Simulation summary

* tetragonal Rh<sub>4</sub>Ni<sub>5</sub> (I4/mmm), (100) slab, 11.6 Å thick film: r2SCAN meta-GGA calculated energy gap 0.00 eV
* tetragonal Tl<sub>2</sub>MnCl<sub>2</sub>Br<sub>4</sub> (I4/mmm), (101) slab, 11.4 Å thick film: HISS ionization potential 7.65 eV
* rhombohedral GeAs<sub>2</sub>Te<sub>4</sub> (R-3m), rhodium on the tellurium site (Rh<sub>Te</sub>) (3-fold site), 1 of 16 replaced: TPSS (remark: doubtful: it includes the strain energy of another functional's geometry) energy of substitution 0.05 eV
* tetragonal Ba<sub>2</sub>V<sub>2</sub>O<sub>5</sub> (P4/mmm), neutral barium monovacancy (v<sub>Ba</sub>) (12-fold site), 36-atom supercell: r2SCAN meta-GGA (remark: doubtful) highest spin magnetic moment among all atomic sites 1.272 Bohr magnetons
* tetragonal PtAl<sub>4</sub>Si (P4/mmm), neutral silicon monovacancy (V<sub>Si</sub>), 24-atom supercell: DFT-LDA density of states within about 0.4 eV of the Fermi energy 0.310 states/eV per atom
* hexagonal LaRu (P6<sub>3</sub>/mmc), neutral interstitial carbon (C<sub>i</sub>), 32-atom supercell: HSE03 (remark: doubtful) density of states within about 0.4 eV of the Fermi energy 0.463 states/eV per atom
* hexagonal Mg<sub>2</sub>Ni<sub>3</sub>In<sub>3</sub> (P6<sub>3</sub>/mcm), neutral interstitial magnesium (Mg<sub>i</sub>), vs. pure elements, 32 atoms/cell: r²SCAN+rVV10 formation enthalpy 0.00 eV
* cubic Ag<sub>3</sub>AuSn<sub>4</sub>Sb<sub>4</sub> (P-43m): MACE-MPA-0 (machine-learned potential) volume per atom 27.2 A^3/atom
* hexagonal Sc<sub>3</sub>Hf<sub>3</sub>MnTeSe (P-6): DFT (PBEsol) volume per atom 19.6 A^3/atom
* tetragonal ScZrS (P4/nmm), indium on the scandium site (In<sub>Sc</sub>), 1 of 8 replaced: r2SCAN meta-GGA a-axis length 3.654 Å, average of the 5 shortest interatomic distances from the doping site 2.925 Å, per-atom volume change ΔV/V<sub>0</sub> 1.621 %
* BaVF6 (R-3): PET-OMat-S+D3(BJ) (machine-learned potential) volume per atom 14.3 A^3/atom
* orthorhombic La<sub>3</sub>ZnCd<sub>2</sub>Ga<sub>9</sub> (F222): MACE-MPA-0 (machine-learned potential) volume per atom 21.3 A^3/atom